DFT results

[MN15-L] Hf2Sn (space group I4/mmm), -1.5% biaxial strain in the (001) plane (remark: doubtful: the average over energy may be far from the value at the Fermi level itself, and can even change the other way): average DOS within approximately ±0.2 eV of the Fermi level = 0.485 states/eV per atom